Simulation summary

With PBEsol, we obtain for Si: silicon with 2 B added and 4 Si removed, in charge state −1, structure 2d96b4 an energy relative to the starting structure of 0.54 eV.
With r2SCAN+rVV10, we obtain for ZnGa2S4 (zinc gallium sulfide) (P2_1/m, No. 11) a cell volume per atom of 20 Å^3/atom.
With DFT (r2SCAN), we obtain for Be4P6N12S (P1, No. 1) a crystallographic density D_x of 2.84 g/cc, a decomposition energy (negative if stable) of 99 meV atom⁻¹ and an energy of cohesion of 4.96 eV per atom.
With hybrid DFT (HSE06), we obtain for scandium orthoaluminate perovskite (Pnma, No. 62) a theoretical energy gap of 6.6 eV.
Calculations on Ba2HgO2Cl2 (Cmce, No. 64) with hybrid DFT (HSE06) yield a theoretical smallest direct gap of 3.72 eV.
With r2SCAN+rVV10, we obtain for InSn2Te4 (R-3m, No. 166) a crystallographic density D_x of 6.47 g/cc, a decomposition energy (negative if stable) of -2 meV atom⁻¹, an energy of cohesion of 3.12 eV per atom and a density of states at the Fermi energy of 0.33 per eV per atom.
With r2SCAN+rVV10, we obtain for AlOBr (aluminium oxybromide) (Pmmn, No. 59) a formation enthalpy of -2.4 eV per atom.
With HSE06, with the vacuum from r2SCAN+rVV10, we obtain for the (110) surface of CuGaSiTe4 (I-4) (against: TiO2) an IP_HSE06 of 5.63 eV and an E_vac − E_C (HSE06) of 4.07 eV.
Calculations on TiCuH (P4/nmm) with DFT (r2SCAN) yield a crystallographic density D_x of 6.11 g/cc, a decomposition energy (negative if stable) of 41 meV atom⁻¹, an energy of cohesion of 3.93 eV per atom and a density of states at the Fermi energy of 0.41 per eV per atom.
Calculations on Ni2RhPt2 (I4mm, No. 107) with DFT (r2SCAN) yield a highest magnetic moment on any atom of 1.03 Bohr magnetons, a net magnetization of 0.62 T, an abs(P(E_F)) of 56 % and an energy of the lowest non-ferromagnetic order relative to the ferromagnetic state of 5.3 meV per magnetic atom.
With r2SCAN+rVV10, we obtain for PtIrCl7F (C2, No. 5) a formation enthalpy of -0.7 eV per atom.
Calculations on GaN: GaN with 1 C and 1 Mg added, and 2 Ga and 1 N removed, in charge state −2, structure 13ad77 with PBEsol yield an energy relative to the starting structure of -0.36 eV.
With DFT (r2SCAN), we obtain for orthorhombic SrSnO3 (Pnma) an incompressibility of 162 GPa.
With r2SCAN+rVV10, we obtain for CsZr2P3(0001) surface (P-3m1, No. 164) (another cut) a γ_surf of 1.1 J/m2.
With DFT (r2SCAN), we obtain for Ba2NiSi3 (P-62m, No. 189) a formation enthalpy of -0.6 eV per atom.
With r2SCAN+rVV10, we obtain for Na2BaTe2(01-12) surface (P-3m1, No. 164) a γ_surf of 0.4 J/m2.